Simulation summary

Task: estimate the r2SCAN+U result for monoclinic ZnWO3 (space group C2/c).
Answer: gain of the lowest order found, collinear or not, over the try's own 0.0 meV per magnetic atom, gain of a non-collinear order with the crystal held 0.0 meV per magnetic atom, gain of a non-collinear order over the lowest collinear one 0.0 meV per magnetic atom, gain of a non-coplanar order over the lowest flat or collinear one 0.0 meV per magnetic atom, lead of the lowest order, collinear or not, over parallel spins 9 meV per magnetic atom and magnetisation with spins free to turn 0.00 T